| crystal | case | functional | remark | result |
|---|---|---|---|---|
| polar o-ZrO₂ co-doped on the cation sublattice with Ga (12.5%) and Ta (12.5%) | fully relaxed, one Zr₂₄Ga₄Ta₄O₆₄ special quasirandom structure (SQS), single-domain, x_1 along the long axis and x_3 along P, with P referenced to fluorite | LDA | not checked against measurements; linear only in small strains | C11 317 GPa; C22 357 GPa; C33 373 GPa; C23 127 GPa; C13 98 GPa; C12 119 GPa |
| added gallium atom in amorphous SiO₂ of normal density made by bond switching | q = +1 e, averaged over the simulation cells | HSE06 on r2SCAN geometries | not checked against measurements; the glass is a bond-switching model | Em for migration 10 Å away from the lowest-energy site 0.61 eV |